First-principles data

Task: estimate the hybrid DFT (HSE06) result for a (10-10) thin film of HfZr2C3 (thickness ≈ 11 Å, indexed as {211} in the underlying cubic cell).
Answer: electronic density of states near the Fermi level (within about 0.2 eV) 0.327 states/eV per atom

Task: estimate the DFT-PBEsol result for a (1 0 1) slab of tetragonal Pt3Cu4 (space group I4/mmm) (8.2 Å slab).
Answer: electronic density of states near the Fermi level (within about 0.2 eV) 0.757 states/eV per atom

Q: What does DFT-PBEsol give for orthorhombic MnFeB2 (space group Amm2)?
A: The electronic density of states near the Fermi level (within about 0.2 eV) is 0.561 states/eV per atom, the mean Fermi speed is 2.919 10⁵ m/s, the spin polarization near E_F is -30.18 %, the modulus of rigidity (Hill average) is 182.0 GPa, the Young's modulus E in the Hill approximation is 452.1 GPa and the maximum local spin moment is 1.594 Bohr magnetons.

Q: What does DFT-PBEsol give for orthorhombic La3Ga3Ge (space group Imm2)?
A: The electronic density of states near the Fermi level (within about 0.2 eV) is 0.752 states/eV per atom, the modulus of rigidity (Hill average) is 33.64 GPa, the Young's modulus E in the Hill approximation is 85.40 GPa, the Voigt-Reuss-Hill Poisson ratio ν_VRH is 0.270, the polycrystalline longitudinal sound velocity is 4.009 km/s and the transverse sound velocity v_t of the polycrystalline aggregate is 2.252 km/s.

Task: estimate the r²SCAN+rVV10 result for a (1 1 0) slab of cubic IrCo2Ga (space group F-43m) (8.2 Å slab).
Answer: electronic density of states near the Fermi level (within about 0.2 eV) 0.555 states/eV per atom, spin polarization near E_F -35.44 % and maximum local spin moment 2.279 Bohr magnetons

Q: What does DFT (r2SCAN) give for a (1 1 0) slab of tetragonal MgZr2Mo (space group P4/mmm) (9.6 Å slab)?
A: The electronic density of states near the Fermi level (within about 0.2 eV) is 1.078 states/eV per atom.

Task: estimate the HSE12s result for the (10-10) surface of Zr2Ga (space group P63/mmc) (12.5 Å film).
Answer: electronic density of states near the Fermi level (within about 0.2 eV) 1.028 states/eV per atom

Task: estimate the HISS result for a (11-20) slab of trigonal Sc2CuGa3 (space group P3m1) (10.5 Å slab).
Answer: electronic density of states near the Fermi level (within about 0.2 eV) 0.301 states/eV per atom

Q: What does v2-sregTM give for a (1 1 0) slab of cubic MgIrAgIn (space group F-43m) (6.8 Å slab) (remark: doubtful)?
A: The electronic density of states near the Fermi level (within about 0.2 eV) is 0.490 states/eV per atom.

Task: estimate the BEEF-vdW result for rhombohedral Ti3AgS6 (space group R-3).
Answer: electronic density of states near the Fermi level (within about 0.2 eV) 0.471 states/eV per atom

Q: What does DFT-PBEsol give for a (0 1 0) slab of monoclinic ZrTi2Nb6 (space group C2/m) (6.9 Å slab)?
A: The electronic density of states near the Fermi level (within about 0.2 eV) is 1.378 states/eV per atom.

Q: What does WC give for orthorhombic La4RuIr (space group Cmmm)?
A: The electronic density of states near the Fermi level (within about 0.2 eV) is 0.669 states/eV per atom.

Q: What does r²SCAN+rVV10 give for a (1 1 0) slab of tetragonal Hf3Fe2Cu (space group P4/mmm) (6.6 Å slab)?
A: The electronic density of states near the Fermi level (within about 0.2 eV) is 0.819 states/eV per atom.

Q: What does BLYP give for a (100) thin film of nickel disulfide (ca. 9 Å thick, outermost sulfur exchanged for tellurium)?
A: The electronic density of states near the Fermi level (within about 0.2 eV) is 0.667 states/eV per atom.

Q: What does DFT (LDA) give for tetragonal TiNbAu (space group P4/nmm)?
A: The electronic density of states near the Fermi level (within about 0.2 eV) is 0.936 states/eV per atom.

Task: estimate the DFT-PBEsol result for tetragonal NbW2Mo4 (space group I4mm).
Answer: electronic density of states near the Fermi level (within about 0.2 eV) 0.426 states/eV per atom, modulus of rigidity (Hill average) 127.0 GPa, Young's modulus E in the Hill approximation 330.5 GPa, elastic tensor component C11 492.1 GPa, elastic tensor component C12 170.0 GPa and elastic tensor component C13 171.1 GPa

Task: estimate the rev-vdW-DF2 result for the (110) surface of Sc2PdAg (space group Fm-3m) (4.7 Å film).
Answer: electronic density of states near the Fermi level (within about 0.2 eV) 1.049 states/eV per atom

Task: estimate the PBEsol+D3(BJ) result for tetragonal AuSnSb2 (space group I-42d).
Answer: electronic density of states near the Fermi level (within about 0.2 eV) 0.500 states/eV per atom

Task: estimate the DFT-PBEsol result for a (10-10) slab of hexagonal ScAgSn (space group P63mc) (11.8 Å slab).
Answer: electronic density of states near the Fermi level (within about 0.2 eV) 0.625 states/eV per atom

Task: estimate the DFT-PBEsol result for a (1 0 0) slab of orthorhombic Yb3Co (space group Pnma) (7.1 Å slab).
Answer: electronic density of states near the Fermi level (within about 0.2 eV) 7.996 states/eV per atom

Task: estimate the DFT (r2SCAN) result for a (1 0 0) slab of tetragonal CaCo2Si2 (space group I4/mmm) (7.7 Å slab).
Answer: electronic density of states near the Fermi level (within about 0.2 eV) 0.584 states/eV per atom

Q: What does DFT-PBEsol give for a (100) thin film of HfTiC2 (thickness ≈ 10 Å, indexed as {110} in the underlying cubic cell)?
A: The electronic density of states near the Fermi level (within about 0.2 eV) is 0.372 states/eV per atom.

Task: estimate the DFT-PBEsol result for a (010) thin film of Ba3IrO6 (approximately 12 Å thick, indexed in the ordered unit cell, with Se on the outermost O sites).
Answer: electronic density of states near the Fermi level (within about 0.2 eV) 0.378 states/eV per atom, spin polarization near E_F -90.77 % and maximum local spin moment 1.080 Bohr magnetons

Task: estimate the DFT (r2SCAN) result for a (0 1 0) slab of orthorhombic TiSiGe (space group Fdd2) (10.8 Å slab).
Answer: electronic density of states near the Fermi level (within about 0.2 eV) 0.632 states/eV per atom

Q: What does DFT (LDA) give for rhombohedral Ni2Sn3 (space group R-3c)?
A: The electronic density of states near the Fermi level (within about 0.2 eV) is 0.479 states/eV per atom.

Q: What does DFT (r2SCAN) give for the (11-20) surface of Y3Sc2 (space group R-3m) (6.8 Å film)?
A: The electronic density of states near the Fermi level (within about 0.2 eV) is 2.084 states/eV per atom.

Task: estimate the HSE12s result for a (1 0 1) slab of tetragonal CoAu5 (space group P4/mmm) (11.1 Å slab) (remark: doubtful: the cells may be in different spin or electronic states, so their differences needn't come from the stated change).
Answer: electronic density of states near the Fermi level (within about 0.2 eV) 0.279 states/eV per atom, spin polarization near E_F -6.07 % and maximum local spin moment 2.588 Bohr magnetons

Task: estimate the DFT-PBEsol result for a (110) thin film of PdNi4 (film thickness ~9 Å, {100}-oriented with respect to the parent cubic axes, Pt in place of the outermost Pd).
Answer: electronic density of states near the Fermi level (within about 0.2 eV) 1.693 states/eV per atom, spin polarization near E_F -74.79 % and maximum local spin moment 0.796 Bohr magnetons

Task: estimate the DFT (r2SCAN) result for a (1 0 0) slab of tetragonal Fe4CoPdNi2 (space group I4mm) (3.6 Å slab).
Answer: electronic density of states near the Fermi level (within about 0.2 eV) 0.786 states/eV per atom, spin polarization near E_F -65.81 % and maximum local spin moment 3.314 Bohr magnetons

Task: estimate the WC result for a (1 1 0) slab of tetragonal Ru2CoCuAl2 (space group P4/mmm) (8.2 Å slab).
Answer: electronic density of states near the Fermi level (within about 0.2 eV) 1.027 states/eV per atom

Q: What does hybrid DFT (HSE06) give for a (0 1 0) slab of orthorhombic Hf3Rh2CuGaAl2 (space group Amm2) (18.5 Å slab) (remark: doubtful)?
A: The electronic density of states near the Fermi level (within about 0.2 eV) is 0.298 states/eV per atom.

Task: estimate the SCAN+rVV10 result for the (101) surface of IrPtSn4 (space group P4/mmm) (11.1 Å film).
Answer: electronic density of states near the Fermi level (within about 0.2 eV) 0.256 states/eV per atom